formula; space group; method; result; observed
InSn(BF4)F2; C2; r2SCAN and r2SCAN+rVV10; "refractive index for light polarized at θ = 6° from z and φ = 0° from x 1.569; refractive index for light polarized at θ = 84° from z and φ = 180° from x 1.573; refractive index nb (E ∥ b) 1.629"; -
monoclinic LaTiTaO₆ (lanthanum titanium tantalum oxide); C2; r2SCAN; "refractive index for light polarized at θ = 60° from z and φ = 0° from x 1.994; refractive index nb (E ∥ b) 2.198; refractive index for light polarized at θ = 30° from z and φ = 180° from x 2.231"; -
BaB12H12; P31c; r2SCAN; "no 1.677; n (E ∥ c) 1.684"; -
rhombohedral LaY₂ScSe₆ (lanthanum yttrium scandium selenide); R3; r2SCAN and r2SCAN+rVV10; "no 2.608; n (E ∥ c) 2.603"; -
monoclinic SiO₂; Cc; r2SCAN; "refractive index for light polarized at θ = 66° from z and φ = 0° from x 1.462; refractive index nb (E ∥ b) 1.463; refractive index for light polarized at θ = 24° from z and φ = 180° from x 1.466"; refractive index 1.47 (tridymite, at 589 nm, average over directions)
tetragonal AgZn₂GaSe₄ (silver zinc gallium selenide); I-42m; r2SCAN; "no 2.661; n (E ∥ c) 2.651"; -
orthorhombic K₂ZnGe₂O₆; C222₁; r2SCAN; "na 1.655; refractive index nb (E ∥ b) 1.685; n (E ∥ c) 1.686"; -
orthorhombic RbCu₂TaSe₄ (rubidium copper tantalum selenide); Ama2; r2SCAN; "na 2.303; refractive index nb (E ∥ b) 2.235; n (E ∥ c) 2.457"; -
orthorhombic Cu₂ZnSiSe₄; Pmn2₁; r2SCAN; "na 2.775; refractive index nb (E ∥ b) 2.840; n (E ∥ c) 2.876"; -
monoclinic SbO₂F; Cc; r2SCAN; "refractive index nb (E ∥ b) 1.851; refractive index for light polarized at θ = 52° from z and φ = 180° from x 1.858; refractive index for light polarized at θ = 38° from z and φ = 0° from x 1.975"; -
rhombohedral Mg₃Sn(CO₃)₄; R32; r2SCAN; "no 1.824; n (E ∥ c) 1.619"; -
trigonal BaY₆Si₃B₆O₂₄F₂; P3m1; r2SCAN; "no 1.799; n (E ∥ c) 1.762"; -
hexagonal ordered Sr₀.₅Ca₀.₅P; P-62m; r2SCAN and r2SCAN+rVV10; "no 2.439; n (E ∥ c) 2.956"; -
Li(NH3)B3H8; Cc; r2SCAN; "refractive index for light polarized at θ = 35° from z and φ = 180° from x 1.534; refractive index nb (E ∥ b) 1.535; refractive index for light polarized at θ = 55° from z and φ = 0° from x 1.552"; -
wurtzite BeSe; P63mc; r2SCAN; "no 2.350; n (E ∥ c) 2.376"; -
tetragonal Y₂MoSiO₈; I-4; r2SCAN; "no 2.102; n (E ∥ c) 2.016"; -